splitting of surface-bound MoCl into surface-bound Mo and Cl atoms on (101̄1)-oriented, Si-terminated hexagonal MoSi₂ by harmonic transition-state theory on RPBE//rev-vdW-DF2 → log₁₀ of the forward rate constant kf (s⁻¹) at 200 °C -1.6, log₁₀ of the forward rate constant kf (s⁻¹) at 300 °C 0.8, log₁₀ of the forward rate constant kf (s⁻¹) at 400 °C 2.6, log10 kb (s⁻¹ per site, unit coverages) at 300 °C 10.0
clean (110) facet of W, (cyclopentadienyl)tris(dimethylamido)hafnium adsorbed on a full inhibitor layer of butylphosphonic acid (bound by BuPO3H2 → PC4H10O3* + ½ H2; 5.4 per nm²), less one molecule per cell,, simulation cell cross-section 1.48 nm² by transition-state theory on r2SCAN+rVV10 (remark: not checked against measurements; the reference layer relaxed to a lower form; with estimated vibrations) → base-10 logarithm of the rate constant for desorption of the intact molecule in s⁻¹ at 150 °C 12.9
HfSi2 (space group Cmcm), slip by [001] on (010), between atomic planes 1.55 Å apart, axes c < a < b by r²SCAN (remark: not checked against measurements) → γ_usf with in-plane atomic positions held fixed and relaxation along the plane normal 1970 mJ/m², position of the unstable stacking fault as a fraction of the slip vector (normal relaxation only) 0.4, peak restoring shear stress from the GSFE curve, normal-only relaxation 25.47 GPa
amorphous InGaZnO4 (cooled at 3 K/ps), In atom (bonded to 6 O; 3.92 Å from the defect) (the higher in coupling of 2 such) at an O vacancy holding one H (charge +1; as H on metal; the missing O was bonded to 2 In and 1 Ga; nearest metals Ga at 1.8 Å, In at 2.0 Å, In at 2.4 Å, Zn at 3.2 Å and Zn at 3.3 Å) by r²SCAN (remark: such values missed their lab check, which had only other elements; a learned potential made the glass) → ¹¹⁵In C_Q 230 MHz, electric field gradient asymmetry parameter 0.34
WSe₂/MoSe₂/MoSe₂ heterotrilayer (top to bottom) with stacking order AbA CaC AbA, anion positions in capital letters, lowest plane first, strained to remove the lattice mismatch by HSE06 on r2SCAN+rVV10 geometries (remark: not checked against measurements) → VB edge position at Γ relative to E_vac on the upper side -5.435 eV, wavefunction weight on layer 1 from the bottom at the valence band edge Ev 13 %, wavefunction weight on layer 2 from the bottom at the valence band edge Ev 50 %, wavefunction weight on layer 3 from the bottom at the valence band edge Ev 37 %, conduction band edge at K with respect to the vacuum level above the slab -3.826 eV, fraction of the CBM probability density in layer 1 from the bottom 0.00 %
cleavage of free RhBr(CO)₂⁺ into RhBr(CO) and CO with the charge remaining on RhBr(CO) by ωB97M-V//ωB97X-D3(BJ) (remark: not checked against measurements) → dissociation energy (T = 0 K) 1.53 eV
covellite CuS (space group P63/mmc), r2SCAN structure by PBEsol + Boltzmann transport with a constant mean free path (remark: the same calculation in r2SCAN missed its lab check; so anisotropic that a polycrystal's value can lie far from the mean) → Hall carrier density at 295 K from the absolute value of the average Hall coefficient 1.30 ×10²² cm⁻³, μH/λ at 295 K (mean free path λ in nm) 2.19 cm² V⁻¹ s⁻¹
B–C pair (neutral atoms, isolated), putative electronic ground state by scalar-relativistic r2SCAN → HOMO energy at 0.05 Å -2.90 eV, HOMO energy at 0.07 Å -2.80 eV, HOMO energy at 0.1 Å -2.68 eV, HOMO energy at 0.125 Å -2.54 eV, HOMO energy at 0.15 Å -2.12 eV, HOMO energy at 0.2 Å -2.53 eV
nitrogen atom replacing sulfur in a free-standing GaS monolayer by HSE06 (remark: a lower bound, as the guest's own compounds aren't counted; not checked against measurements) → formation energy at q = 0 under gallium-rich conditions with N₂ gas as the nitrogen source 1.08 eV, formation energy at q = 0 under sulfur-rich conditions with N₂ gas as the nitrogen source 2.63 eV
the gas-phase reaction AsBr3 + NH3 → AsBr2(NH2) + HBr by transition-state theory on ωB97M-V//PBE0-D3(BJ) (remark: not checked against measurements; the saddle lies below the separated products; the barrier from the reactants' complex may be much higher) → log10 of the pseudo-first-order rate constant in s⁻¹ at 100 Pa of co-reactant and 200 °C -1.7, log10 of the pseudo-first-order rate constant in s⁻¹ at 100 Pa of co-reactant and 300 °C -0.9, log10 of the pseudo-first-order rate constant in s⁻¹ at 100 Pa of co-reactant and 400 °C -0.3
low quartz (SiO₂), C substitutional on Si neighboring a Ge substitutional on Si (C_Si–Ge_Si), charge +1, C1 symmetry, local vibrational mode: the highest of 2 by PBEsol at r2SCAN's lattice (remark: its lab check passed, but had no case like this) → harmonic vibrational wavenumber 1505 cm^-1
amorphous-phase In₂O₃, In atom (bonded to 6 O; 3.91 Å from the defect) at interstitial H (charge -1; as a hydroxyl; nearest metals In at 2.7 Å, In at 2.8 Å, In at 2.9 Å, In at 3.0 Å and In at 3.1 Å) by r²SCAN (remark: not checked against measurements; a learned potential made the glass; it may ionize in a larger cell; metals trap two of the electrons, and in HSE06 such forms are almost never as stable as charge +1; without the cell's charged background, about 0.2 eV higher per unit of positive charge; with the core hole its sign may differ) → In 1s binding energy shift in the initial-state approximation, relative to the In mean in the pristine film 0.21 eV, initial-state In 1s core-level binding energy shift relative to the same atom in the defect-free structure 0.05 eV